First-principles data

compound  symmetry  case  theory  remark  result  experiment
KNi2F6  C2/c  -  PBE+U  -  lattice parameter a 10.25 angstrom; b-axis lattice constant 10.16 angstrom; c lattice constant 7.140 angstrom; lattice angle β of the conventional cell 134.1 °  -
ordered WS1.25Se0.75  P3m1  -  GFN1-xTB (tight binding)  -  computed direct band gap 1.428 eV  -
PdRuSi  P-62m  -  DFT-PBEsol  -  theoretical density 9.508 g/cm³; mean nearest-neighbour distance 2.403 angstrom; lattice parameter a 6.235 angstrom; c lattice constant 3.666 angstrom; Ru-site bond length averaged over the 4 nearest neighbours 2.394 angstrom  -
inverse Heusler Mn2CoAl  F-43m  +1.6% biaxial strain parallel to (001)  DFT-PBE  doubtful  maximum local spin moment 2.465 μB  -
C49 TiSi2  Cmcm  +0.75% biaxial strain in the (001) plane  DFT-PBEsol  -  distance from silicon to the furthest atom in its first coordination sphere 3.111 angstrom; perpendicular strain ε_⊥ along the (001) normal -0.396 %  -
ordered Ge2.5Si0.5N4  F-43m  -2% biaxial strain parallel to (001)  DFT-PBE  -  average electron effective mass 0.38 m_e  -
ScGaAl2N4  P3m1  -1.5% biaxial strain in the (0001) plane  PET-OMat-S (machine-learned potential)  -  V/N 12 Å^3/atom  -
Mn2AsP2  P63/mmc  +2.25% biaxial strain in (11-20), no Poisson relaxation  optB88-vdW  -  near-Fermi-level density of states (DOS, window half-width ≈ 0.2 eV) 0.740 states/eV per atom  -
BaZrS3  P63/mmc  -  DFT-PBE  -  V/N 26 Å^3/atom  -
WMoS3Se  P3m1  -  PBE+D3(BJ)  -  lattice parameter a 3.179 angstrom; c lattice constant 24.53 angstrom; theoretical density 7.036 g/cm³; mean nearest-neighbour distance 2.435 angstrom; shortest W–X distance (X in the first shell) 2.413 angstrom; distance from tungsten to the furthest atom in its first coordination sphere 2.414 angstrom  -
ordered HfSe1.5Te0.5  Cm  P3m1-type ordering  DFT (LDA)  doubtful: it includes the strain energy of another functional's geometry  relative energy E_rel (reference: P21/m ordering) -2.946 meV per atom  -
PrRu3B2  P6/mmm  -3% biaxial strain parallel to (0001)  DFT-PBEsol  -  lattice parameter a 5.313 angstrom; c lattice constant 3.028 angstrom; theoretical density 10.45 g/cm³; mean nearest-neighbour distance 2.301 angstrom; shortest Ru–X distance (X in the first shell) 2.155 angstrom; distance from ruthenium to the furthest atom in its first coordination sphere 2.155 angstrom  unstrained PrRu3B2 (hexagonal CeCo3B2 type, P6/mmm): a = 5.532 Å
ordered CdS0.5Se0.5  R3m  -3% biaxial strain in (0001), no Poisson relaxation  Stillinger-Weber (force field)  -  E_strain 21.86 meV per atom; mean in-plane stress (negative in compression) -4.677 GPa  -
Al6P5As  Cm  on the lattice of Ga6P5As  DFT-PBE  -  mean nearest-neighbour distance 2.328 angstrom; Al-site bond length averaged over the 4 nearest neighbours 2.446 angstrom  -
RuNi2Cd  Fm-3m  -  vdW-DF  -  total magnetic moment per atom 0.6 μ_B/atom  -
GaAlPBi  P1  -  DFT (LDA)  doubtful: it includes the strain energy of another functional's geometry  relative energy E_rel (reference: Pmm2 ordering) 9.820 meV per atom  -